First-principles data

According to SCAN+rVV10, KAgMnCl₆ in P312 has a maximum local spin moment of 2.994 μB.
According to LDA, IrSeSO₈ in Cm has a maximum local spin moment of 0.549 μB.
At the rVV10 level, C₈H₃₂B₆CrO₂ in P2₁/c (at 3 GPa) (remark: not the ground state; doubtful: the cell isn't fully relaxed) shows a maximum local spin moment of 1.647 μB.
At the PBEsol level, K₂Pd₂CoS₄ in Fmmm (antiferromagnetic order between adjacent (100) planes) shows a maximum local spin moment of 0.917 μB and a relative energy (reference: run with ferromagnetic initial moments) of 9.56 meV per Co atom.
At the PBEsol level, Hf2VCr2N5 in R3m (remark: doubtful: the cells may differ in a second way, such as a distortion that only some of them made, so their differences needn't come from the stated change) shows a maximum local spin moment of 1.857 μB.
According to LDA, Sn₂MnSe₃S₃ in Cm (+1.5% biaxial strain parallel to (001), zero out-of-plane strain) has a maximum local spin moment of 3.005 μB.
At the PBEsol level, LaCrSe3 in R-3 shows a maximum local spin moment of 2.797 μB.
At the HSE06 level, BaOsF6 in R-3m shows a maximum local spin moment of 1.244 μB.
At the r²SCAN level, Mo2WIn3O12 in C2/m shows a maximum local spin moment of 0.872 μB.
At the PBEsol level, NiCr₂SnO₆ in R3 shows a maximum local spin moment of 2.794 μB and a harmonic mean of the directional hole effective masses of 3.759 m0.
According to r2SCAN0, RbMnBiCl6 in P312 (on the lattice of CsMnBiCl6) has a maximum local spin moment of 4.601 μB.
At the WC level, CsRbReO₄ in I4̄ shows a maximum local spin moment of 0.264 μB.